Computed values

When Ca2CuO3 in Immm is calculated with r2SCAN meta-GGA, the mean onsite force constant of the calcium atoms is 133 N/m, the mean onsite force constant of the copper atoms is 267 N/m and the mean onsite force constant of the oxygen atoms is 152 N/m.

We ran r2SCAN meta-GGA on CuSiAsS in R3m and found that its Frohlich constant for electrons is 0.112, its electron polaron binding energy is 4.9 meV, its polaronic electron mass is 0.27 m_0, its hole–LO-phonon Fröhlich coupling α_h is 0.149, its hole polaron binding energy is 6.6 meV and its polaron effective mass m_p* (holes) is 0.61 m_0.

When Sr4SnSe5 in I4 is calculated with r²SCAN+rVV10, the vib. free energy (50 K) is 20 meV/atom, the vib. free energy (100 K) is 14 meV/atom, the vib. free energy (200 K) is -12 meV/atom, the vib. free energy (298 K) is -50 meV/atom, the vib. free energy (600 K) is -211 meV/atom and the vib. free energy (1000 K) is -485 meV/atom.

When Ba3Si2P4 in C2/c (at 600 K) is calculated with r²SCAN+rVV10, the median phonon mean free path for heat conduction is 9.6 nm, the median group velocity of heat-carrying phonons is 2.0 km s⁻¹ and the median τ of heat-carrying phonons is 4.0 ps.

We ran r²SCAN + SOC on holes in In2SnO5 in Cmcm and found that its thermoelectric power (TEP) at 600 K with doping of 1e+18 per cubic centimetre is 795 μV/K, its thermoelectric power (TEP) at 600 K with doping of 1e+19 per cubic centimetre is 596 μV/K, its thermoelectric power (TEP) at 600 K with doping of 1e+20 per cubic centimetre is 399 μV/K and its thermoelectric power (TEP) at 600 K with doping of 1e+21 per cubic centimetre is 205 μV/K.

When electron transport in SrY2S4 in Pnma is calculated with r²SCAN + SOC, the thermoelectric power (TEP) at 600 K with doping of 1e+18 per cubic centimetre is -527 μV/K, the thermoelectric power (TEP) at 600 K with doping of 1e+19 per cubic centimetre is -331 μV/K, the thermoelectric power (TEP) at 600 K with doping of 1e+20 per cubic centimetre is -150 μV/K and the thermoelectric power (TEP) at 600 K with doping of 1e+21 per cubic centimetre is -46 μV/K.

We ran r²SCAN+rVV10 on Yb(OH)2Cl in Pnma (at 300 K) and found that its phonon frequency below which 50% of the heat is carried is 57 1/cm and its phonon frequency below which 90% of the heat is carried is 156 1/cm.

When wurtzite BAs (at 600 K) is calculated with r2SCAN meta-GGA, the cutoff frequency for 50% of the phonon heat transport in 100 nm grains is 191 1/cm and the cutoff frequency for 90% of the phonon heat transport in 100 nm grains is 262 1/cm.

We ran r2SCAN meta-GGA on Ga-1212 (Sr2YCu2GaO7) (at 600 K) and found that its phononic part of the thermal conductivity is 1.8 W/(m K), its isotopically pure κ_ph is 1.8 W/(m K), its lattice thermal conductivity at a crystallite size of 100 nm is 1.7 W/(m K), its lattice thermal diffusivity is 0.60 mm²/s, its constant-volume volumetric heat capacity ρc_v is 3.04 MJ/(m³ K) and its anharmonic phonon line width in % of frequency (heat-capacity-weighted average) is 6.9.

We ran r2SCAN meta-GGA on CaNi3Ga2 in P6/mmm and found that its superconducting critical temperature T_c at μ* = 0.10 is 0.00 K and its superconducting critical temperature T_c at μ* = 0.16 is 0.00 K.

When Ga2S3 in Cmc21 (at 300 K) is calculated with r²SCAN+rVV10, the median phonon mean free path for heat conduction is 38 nm, the median group velocity of heat-carrying phonons is 2.6 km s⁻¹ and the median τ of heat-carrying phonons is 12 ps.

We ran r²SCAN + SOC on TeSe2 in R-3m (remark: The undoped crystal's own electrons and holes change the coefficient by 10 μV/K or more up to 10¹⁹ per cm³ at 300 K, up to 10²⁰ at 600 K and up to 10²⁰ at 900 K, and the second set's often at heavier doping and lower temperature too. Those values, of which some even have their sign reversed, hang on the gap, and on giving electrons and holes the same relaxation time. r2SCAN usually makes a gap too narrow. HSE06 gives these bands a gap of 0.21 eV) and found that its Seebeck coefficient at zero doping and T = 300 K is -89 μV/K, its Seebeck coefficient at zero doping and T = 600 K is -38 μV/K and its Seebeck coefficient at zero doping and T = 900 K is -18 μV/K.

When Gd6BiO12 in R-3 is calculated with r2SCAN meta-GGA (remark: may be too low, without LO-TO splitting), the max. phonon frequency is 617 1/cm.

When UV3O10 in P-1 is calculated with r²SCAN+U and PBEsol+U, the low-frequency dielectric constant is 53.2.

When Sc2Mg2Ag in I4/mmm is calculated with r2SCAN meta-GGA, the superconducting critical temperature T_c at μ* = 0.10 is 0.30 K and the superconducting critical temperature T_c at μ* = 0.16 is 0.00 K.

We ran r²SCAN+U on Ba8V7O22 in C2/m (remark: without LO-TO splitting) and found that its top zone-centre optical mode is 917 1/cm.

We ran r²SCAN + SOC on p-type carriers in YAlO3 perovskite and found that its maximum PF/τ at 300 K is 18 ×10¹⁰ W/(m K² s), its maximum PF/τ at 600 K is 30 ×10¹⁰ W/(m K² s) and its maximum PF/τ at 900 K is 32 ×10¹⁰ W/(m K² s).

When CsIn3 in I-4m2 is calculated with r2SCAN meta-GGA (remark: signs depend on the cell's orientation), the d15 coefficient is 11.2 pC/N and the d31 coefficient is -2.1 pC/N.

When La2ScVO6 in P21/c is calculated with r²SCAN+U, the E_form is -3.59 eV per atom.

When holes in GaF2 in C2/c is calculated with HSE06 + SOC, the thermoelectric power (TEP) at 600 K with doping of 1e+18 per cubic centimetre is 682 μV/K, the thermoelectric power (TEP) at 600 K with doping of 1e+19 per cubic centimetre is 483 μV/K, the thermoelectric power (TEP) at 600 K with doping of 1e+20 per cubic centimetre is 287 μV/K and the thermoelectric power (TEP) at 600 K with doping of 1e+21 per cubic centimetre is 104 μV/K.

When Ag2ZnSnTe4 in I-4 is calculated with r²SCAN + SOC (remark: The undoped crystal's own electrons and holes change the coefficient by 10 μV/K or more up to 10¹⁹ per cm³ at 600 K and up to 10¹⁹ at 900 K, and the second set's often at heavier doping and lower temperature too. Those values, of which some even have their sign reversed, hang on the gap, and on giving electrons and holes the same relaxation time. r2SCAN usually makes a gap too narrow. HSE06 gives these bands a gap of 0.69 eV), the thermopower of the undoped material at 300 K assuming DOS-proportional scattering is -458 μV/K, the thermopower of the undoped material at 600 K assuming DOS-proportional scattering is -233 μV/K and the thermopower of the undoped material at 900 K assuming DOS-proportional scattering is -156 μV/K.

We ran HSE06 + SOC on p-type carriers in BaCaAl4O8 in P-31m and found that its thermoelectric power (TEP) at 900 K with doping of 1e+18 per cubic centimetre is 842 μV/K, its thermoelectric power (TEP) at 900 K with doping of 1e+19 per cubic centimetre is 644 μV/K, its thermoelectric power (TEP) at 900 K with doping of 1e+20 per cubic centimetre is 446 μV/K and its thermoelectric power (TEP) at 900 K with doping of 1e+21 per cubic centimetre is 249 μV/K.

We ran r2SCAN meta-GGA on anduoite (RuAs2) and found that its maximum polar-mode LO frequency ω_LO is 311 1/cm.

We ran HSE06 + SOC on p-type carriers in La2SnO5 in Pnma (remark: The holes are so heavy that they may hop rather than move in bands, which the calculation assumes) and found that its thermoelectric power (TEP) at 900 K with doping of 1e+18 per cubic centimetre is 844 μV/K, its thermoelectric power (TEP) at 900 K with doping of 1e+19 per cubic centimetre is 646 μV/K, its thermoelectric power (TEP) at 900 K with doping of 1e+20 per cubic centimetre is 448 μV/K and its thermoelectric power (TEP) at 900 K with doping of 1e+21 per cubic centimetre is 250 μV/K.

When Tl2Pb(SeO4)2 in R-3m is calculated with HSE06 hybrid DFT, the high-frequency dielectric constant ε_∞ is 3.83, the n is 1.96, the birefringence δ is 0.002, the reflectivity below the band gap is 0.105 and the α_el is 24.1 Å³ per formula unit.

We ran r2SCAN meta-GGA on Heusler Ru2TiSn (at 300 K) and found that its cutoff frequency for 50% of the phonon heat transport in 100 nm grains is 134 1/cm and its cutoff frequency for 90% of the phonon heat transport in 100 nm grains is 224 1/cm.

When Ga4AsP3 in P-43m is calculated with r2SCAN meta-GGA, the fixed-lattice dE_VBM/dT at 300 K is 0.13 meV/K, the zero-point renormalization of the valence band maximum at fixed lattice parameters is 28 meV and the valence band edge shift at 300 K (fixed lattice) is 53 meV.

We ran r²SCAN and r²SCAN+rVV10 on MoO2(NO3)2 in P21/c and found that its maximum polar-mode LO frequency ω_LO is 1712 1/cm.

We ran HSE06 + SOC on electron transport in inverse spinel Mg2SnO4 in Imma and found that its thermoelectric power (TEP) at 900 K with doping of 1e+18 per cubic centimetre is -494 μV/K, its thermoelectric power (TEP) at 900 K with doping of 1e+19 per cubic centimetre is -298 μV/K and its thermoelectric power (TEP) at 900 K with doping of 1e+20 per cubic centimetre is -125 μV/K.

When ilmenite-type LiAsO3 in R-3 is calculated with r2SCAN meta-GGA, the per-axis rms displacement of Li atoms from equilibrium at 298 K is 0.116 Å, the per-axis rms displacement of As atoms from equilibrium at 298 K is 0.062 Å and the per-axis rms displacement of O atoms from equilibrium at 298 K is 0.074 Å.

We ran HSE06 + SOC on Pt3Sb in I4/mmm and found that its intrinsic conductivity normalised by the relaxation time τ at 300 K is 75 ×10¹⁸ per Ω m s, its intrinsic conductivity normalised by the relaxation time τ at 600 K is 76 ×10¹⁸ per Ω m s and its intrinsic conductivity normalised by the relaxation time τ at 900 K is 78 ×10¹⁸ per Ω m s.

When Mg3Nb2O8 in C2/m is calculated with r2SCAN meta-GGA, the average energy of the polar longitudinal-optic modes is 82 meV.